* amorphous HfO2 with 6.7 OH per nm², HfCl4 adsorbed on a full inhibitor layer of dichlorodimethylsilane (bound by SiMe2Cl2 + H* → SiC2H6Cl* + HCl; 3.3 per nm²), 1.19 nm² cell: HSE06-D3(BJ)//r2SCAN+rVV10 (remark: not checked against measurements; one patch of a glass that a learned potential made) molecular adsorption energy (negative if bound) -0.87 eV